lutetium manganese silicide (LuMn2Si2) in I4/mmm
functional: r²SCAN
highest magnetic moment on any atom: 2.34 μB
μ_0M_s: 0.00 T
unsigned degree of spin polarisation at EF: 0.0 %
lowest energy among non-FM spin configurations, referenced to FM: -32 meV per magnetic atom

lithium yttrium nickel silicide (Li4YNiSi2) in R-3m
functional: PBE
formation energy: -0.35 eV per atom